Calculated properties

anatase-type ZrO$_{2}$ (I4$_{1}$/amd) (under uniaxial strain of +1% in the [001] direction, other dimensions fixed) was studied in LDA, where its ⟨ε$_{∞}$⟩ equals 4.474, its n$_{∞}$ (orientational average) equals 2.115 and its double refraction (n$_{e}$ − n$_{o}$) equals -0.045. When unstrained ZrO2 (baddeleyite, P21/c) is measured, the size of the birefringence is 0.07 (single crystal, at 589 nm). When unstrained ZrO2 (phase not stated) is measured, the electronic permittivity is 4.8 (from refractive index squared) and the refractive index is 2.19.

Within PBEsol, α-cristobalite SiO$_{2}$ is found to have a total energy with respect to the P3221 structure of -1.52 meV per atom.

TaReSe$_{3}$Te (P3m1) was studied in LDA, where its electronic density of states near the Fermi level (within about 0.2 eV) equals 0.713 states/eV per atom and its maximum spin magnetic moment on a single atom equals 0.000 μ_B.

LiPt6Pd (P4/mmm) (-2% uniaxial strain along [001]) was studied in PBEsol, where its electronic density of states near the Fermi level (within about 0.2 eV) equals 1.000 states/eV per atom, its energy relative to the unstrained structure equals 3.080 meV per atom and its applied uniaxial stress (σ > 0 for tension) equals -3.629 GPa.

Hg$_{4}$SeTe$_{3}$ (P$\bar{4}$3m) (under uniaxial strain of -2.4% in the [111] direction) was studied in PBE (remark: without LO-TO splitting), where its highest optical phonon frequency at Γ equals 140 cm-1.

Sr$_{2}$TiFeO$_{6}$ (Fm$\bar{3}$m) (lattice parameters set to Sr$_{2}$RuFeO$_{6}$ values) was studied in AM05, where its net magnetic moment μ equals 0.20 μB/atom.

Within HSE06, a freestanding sheet of Sn$_{3}$S$_{2}$Se$_{4}$ (remark: doubtful) is found to have an ionization potential (IP) of 6.76 eV.

Within PBEsol+D3(BJ)-ATM, ThO$_{2}$ (Fm$\bar{3}$m) (-1% isotropic strain within the (001) plane) (remark: doubtful) is found to have a m$_{e}$* of 1.40 mₑ.

K2AgSbBr6 (Fm-3m) (at 3 GPa) was studied in PBEsol, where its average volume per atom equals 30.6 Å³ per atom.

InTlAlAs$_{3}$ (Cm) was studied in r2SCAN, where its average volume per atom equals 27.1 Å³ per atom.

Co$_{2}$InCrO$_{5}$ (P6$_{3}$/mmc) was studied in r2SCAN, where its maximum spin magnetic moment on a single atom equals 3.050 μ_B.

Within PBE+D3(BJ), Hf3S4Se2 (Cm) is found to have a calculated energy band gap of 0.64 eV.